Simulation summary

indium monosulfide (Pm-3m); HSE06; D(E) averaged from about 0.2 eV below to about 0.2 eV above E$_F$: 0.216 states/eV per atom; average Fermi velocity: 12.23 10⁵ m/s